Calculated properties

Q: What does rev-vdW-DF2 give for the reaction N(CH3)2* + H2O* → HN(CH3)2* + OH* on Mo(110)?
A: The stretched O-H bond length in the TS geometry (bond breaking) is 0.99 Å, the N-H bond length in the transition state (forming bond) is 2.20 Å, the imaginary frequency of the transition state (magnitude, rigid slab) is 96 cm^-1, the net adsorbate charge at the transition state from Bader analysis is -0.52 e and the ZPE correction to the forward barrier is 0.00 eV.

Q: What does rev-vdW-DF2 give for the reaction hfac* + CH3CH2OH* → Hhfac* + CH3CH2O* on Rh(111) (Hhfac: hexafluoroacetylacetone (enol), hfac: hexafluoroacetylacetonate)?
A: The stretched O-H bond length in the TS geometry (bond breaking) is 1.92 Å, the O-H bond length in the transition state (forming bond) is 1.01 Å, the imaginary frequency of the transition state (magnitude, rigid slab) is 30 cm^-1, the net adsorbate charge at the transition state from Bader analysis is -1.06 e and the ZPE correction to the forward barrier is -0.05 eV.